DFT results

| formula | symmetry | method | remark | ΔE$_{mix}$ vs. P-3m1 Pb$_{3}$STe$_{2}$ and P-3m1 Pb$_{3}$SSe$_{2}$ [meV/atom] |
|---|---|---|---|---|
| Pb$_{6}$S$_{2}$Se$_{3}$Te | No. 8 | r2SCAN+rVV10 | doubtful: it includes the strain energy of another functional's geometry | 6.762 |